First-principles data

- interstitial oxygen in amorphous InGaZnO4, at a site where it rests at charge 0 as a peroxide ion, with O bonded to In at 2.24 Å, In at 2.25 Å, In at 2.30 Å, and O bonded to Ga at 2.09 Å, Ga at 2.32 Å: HISS (remark: a learned potential made the glass; not checked against measurements, and a related check on crystals missed; a single hole may be bound too weakly; one site in one model) acceptor level (0/-) below E_c 1.59 eV, double acceptor level (-/2-) below E_c 1.52 eV, acceptor level (0/-) above E_v 1.67 eV, double acceptor level (-/2-) above E_v 1.74 eV